Within ωB97X-D3(BJ), the ligand redistribution SiF4(g) + Si2H6(g) → SiHF3(g) + SiH3SiH2F(g) is found to have a ΔrS(298 K, 1 bar) of 30.9 J/(mol K) and a ΣZPE(products) − ΣZPE(reactants) of 2.2 kJ/mol. the gas-phase reaction [Ba(NMe2)2]2 → 2 Ba(NMe2)2 was studied in ωB97M(2)//PBE0-D3(BJ) (remark: not checked against measurements), where its dissociation enthalpy (T = 298 K) equals 226.6 kJ/mol.